Calculated properties

crystal; space group; system; functional; electron affinity [eV]
SrNi(CN)4·5H2O; C2/m, #12; (11-2) slab, top layer SrN2H2, then C2N2H3O2, from the bulk band edges; r²SCAN+rVV10; 4.13